Simulation summary

According to r2SCAN+D4, neutral Ag_Cu in tetragonal AgCu2 [I4/mmm] (periodic cell with 27 atoms) has a density of states within about 0.4 eV of the Fermi level of 0.270 states/eV per atom.
According to LDA, Ga_Al in L21 ScPd2Al (sublattice concentration 1/8) has a density of states within about 0.4 eV of the Fermi level of 0.525 states/eV per atom.
At the HSE06 level, neutral Va_Fe in rhombohedral CaLaFe2O6 [R32] (periodic cell with 40 atoms) (remark: doubtful) shows a density of states within about 0.4 eV of the Fermi level of 0.067 states/eV per atom and a spin polarisation near the Fermi level of 100 %.
At the r2SCAN+SOC level, tetragonal HfPd14Al [P4/mmm] shows a density of states within about 0.4 eV of the Fermi level of 0.904 states/eV per atom.
At the vdW-DF level, Pt_Cu in orthorhombic AgCuIn4 [Fmmm] (sublattice concentration 1/4) (remark: doubtful: the average over energy may be far from the value at the Fermi level itself, and can even change the other way) shows a density of states within about 0.4 eV of the Fermi level of 0.372 states/eV per atom.
According to MS-B86bl, CrB-type NbB [Cmcm] has a density of states within about 0.4 eV of the Fermi level of 0.237 states/eV per atom.
According to HSEsol, tetragonal RhPtAg [P4/nmm] has a density of states within about 0.4 eV of the Fermi level of 0.562 states/eV per atom.
According to HSE06, Au_In in phi-AgIn2 (sublattice concentration 1/16) has a density of states within about 0.4 eV of the Fermi level of 0.337 states/eV per atom.
At the WC level, neutral Mn_Ge (site 1 of 3) in tetragonal La2Cu3MnGe4 [P-4m2] (periodic cell with 30 atoms) shows a density of states within about 0.4 eV of the Fermi level of 0.443 states/eV per atom, a spin polarisation near the Fermi level of -6.41 %, a net spin moment of the cell of 15.97 μB and a largest spin moment on one atom of 3.997 μB.
According to LDA, a neutral V vacancy (site 1 of 2) in V2CGe [R3m] (28-atom cell) has a density of states within about 0.4 eV of the Fermi level of 0.599 states/eV per atom.
At the r2SCAN+SOC level, neutral C_i in tetragonal Pd9AgSn2 [P4/mmm] (periodic cell with 24 atoms) shows a density of states within about 0.4 eV of the Fermi level of 0.480 states/eV per atom.
According to r²SCAN, Ge_Sn in cubic Ba4LaSn3O12 [Im-3m] (sublattice concentration 1/6) has a density of states within about 0.4 eV of the Fermi level of 0.580 states/eV per atom.
According to HSE06, cubic Ti3Ga2O [P4132] has a density of states within about 0.4 eV of the Fermi level of 0.254 states/eV per atom.
At the TM level, neutral Ni_Ta in cubic TaNi5 [F-43m] (periodic cell with 24 atoms) shows a density of states within about 0.4 eV of the Fermi level of 1.185 states/eV per atom and a spin polarisation near the Fermi level of -14.49 %.
At the HISS level, rhombohedral Sc4IrCu2Al [R-3m] shows a density of states within about 0.4 eV of the Fermi level of 0.452 states/eV per atom.
According to HSE06, tetragonal CaIrSn3 [I4mm] has a density of states within about 0.4 eV of the Fermi level of 0.347 states/eV per atom.
According to PBEsol, cubic ordered Ba0.5Sr0.5Al2 [F-43m] has a density of states within about 0.4 eV of the Fermi level of 0.509 states/eV per atom.
According to r²SCAN, neutral Va_Ca (site 1 of 3) in orthorhombic Ca5Pd2Ge [Fmmm] (periodic cell with 32 atoms) has a density of states within about 0.4 eV of the Fermi level of 0.458 states/eV per atom.
At the PBEsol level, neutral Va_Ca (site 2 of 3) in tetragonal SrCa6Mg2 [P4/mmm] (periodic cell with 36 atoms) shows a density of states within about 0.4 eV of the Fermi level of 1.150 states/eV per atom.
At the LDA level, Ta_V (6-fold site) in hexagonal V4C3Si [P63/mmc] (x_Ta = 12.5%) shows a density of states within about 0.4 eV of the Fermi level of 0.615 states/eV per atom.
At the HSE06 level, B_C (site 1 of 2) in trigonal V8Ga2C3N3 [P-3m1] (x_B = 11.1%) shows a density of states within about 0.4 eV of the Fermi level of 0.412 states/eV per atom.
At the optPBE-vdW level, Pb_Sb in tetragonal YPd6Sb [P4/mmm] (sublattice concentration 1/4) shows a density of states within about 0.4 eV of the Fermi level of 0.428 states/eV per atom.
At the r2SCAN+D3(BJ)-ATM level, Cl_Se (site 1 of 6) in triclinic NbMo3Se6Te2 [P1] (sublattice concentration 1/12) shows a density of states within about 0.4 eV of the Fermi level of 0.467 states/eV per atom.
According to PBEsol, Na substituting for Zr in AlB2-type ZrB2 [P6/mmm] (25% Na) has a density of states within about 0.4 eV of the Fermi level of 0.241 states/eV per atom.